DFT results

Compound  Symmetry  Theory  net magnetic moment μ [μB per atom]
Ta2InSe4  Imm2  r²SCAN  0.00
Al12CdMg16  I-43m  r²SCAN  0.00
TaTiSbO6  Cc  r²SCANh  0.00
Hf2Y2O5S2  I4/mmm  r²SCAN  0.00